Simulation summary

formula; symmetry; system; functional; remark; result
orthorhombic copper germanide; -; (010) in-plane biaxial strain of +3%; PET-OMAD-S (machine-learned potential); -; lowest zone-centre optic mode frequency (negative when imaginary) 77.98 1/cm
cerium gold zinc silicide (Ce2AuZnSi2); P-6m2, no. 187; -; DFT (r2SCAN); doubtful: the cell isn't fully relaxed; volume 21.9 Å³/atom
indium copper oxide (In2CuO4); I4/mmm, no. 139; -; hybrid DFT (HSE06); -; calculated band gap 0.00 eV
PdPt5Fe2 intermetallic; I4/mmm, no. 139; -; DFT (r2SCAN); not the ground state; volume 14.6 Å³/atom